Task: estimate the HSE06 result for Ca5Au4Mg (space group P4/mmm) (remark: doubtful: it includes the strain energy of another functional's geometry).
Answer: enthalpy of formation -0.6 eV/atom

Q: What does HSE06 give for ordered In0.6Ga0.4P0.4As0.6 (space group R3m) (remark: doubtful: it includes the strain energy of another functional's geometry)?
A: The enthalpy of formation is -0.4 eV/atom.